r²SCAN predicts that a Zn atom (neighbours O at 1.92, 1.95 and 2.02 Å; nearest metal In at 2.84 Å; 1.87 Å from the defect) at an O vacancy (charge +1; the missing O was bonded to 3 In and 1 Zn; nearest metals In at 1.8 Å, Zn at 1.9 Å, In at 2.5 Å, In at 2.6 Å and Ga at 3.5 Å) in InGaZnO₄ in the amorphous phase (remark: not checked against measurements; a learned potential made the glass; the isotropic part lacks core polarization; this form is never the stable one in HSE06) has an isotropic HFCC of ⁶⁷Zn of 108 MHz, a ⁶⁷Zn hyperfine coupling A_xx (smallest-magnitude principal value) of 96.0 MHz, a principal ⁶⁷Zn HFCC (middle in magnitude) of 103 MHz and a ⁶⁷Zn hyperfine principal value (largest in magnitude) of 126 MHz.

DD-RSH-CAM gives interstitial Pt (Ptᵢ) in quartz (SiO₂) (P3₂21) (remark: a lower state may be missing; this method missed its lab check on levels) a PL band width W(300 K) for hole capture by the 0 state of 0.91 eV.